HSE06 (partly with r²SCAN force constants) + T-matrix and Boltzmann transport predicts that a Bi_{Si} center in 3C-SiC (space group F-43m) (charge +1, no free-carrier scattering) (remark: the same calculation in r2SCAN missed its lab check on dopants that give free carriers; the defect's scattering is probably a little low; from a small supercell, whose images affect the defect strongly) has a concentration of defects at which the phonon thermal conductivity at 300 K falls by 10% of 1.4e+18 per cm³ and a concentration of defects at which the phonon thermal conductivity at 300 K falls by 50% of 3.5e+19 per cm³.